DFT results

* pseudomorphic Al0.25Ga0.75N on GaN(0001), Al atom (bonded to 4 N at 1.84 to 2.21 Å; 2.7 Å from the defect's centre; 3.4 Å into the Al0.25Ga0.75N from the interface at the Ga face (0001) of GaN) at an N vacancy (charge +3; 6.1 Å into the Al0.25Ga0.75N from the interface at the Ga face (0001) of GaN) in a stack: PBEsol ΔSCF on HSE06 geometries (remark: atoms' shifts narrowly missed their lab check; one small model of the interface; the alloy is an ordered stand-in; the frozen core made Al's shifts 12% off in test molecules) Al 2p BE shift (reference: mean line position inside defect-free Al₀.₂₅Ga₀.₇₅N) 1.45 eV, Al 2p ΔBE (initial-state part, ref. mean BE inside Al₀.₂₅Ga₀.₇₅N without the defect) 1.47 eV, total Al 2p BE shift minus its initial-state part (ref. mean line inside defect-free Al₀.₂₅Ga₀.₇₅N) -0.02 eV